HfTa2Cr8Al (P3m1), neutral Ta vacancy (next to 3 Al, 12 Cr and 1 Ta), 36-atom cell, from the pure elements / PET-OMat-S (machine-learned potential) / defect formation energy: 4.71 eV
trigonal VCrTlI6 (P312, #149) / DFT-LDA / largest spin moment on one atom: 3.209 μB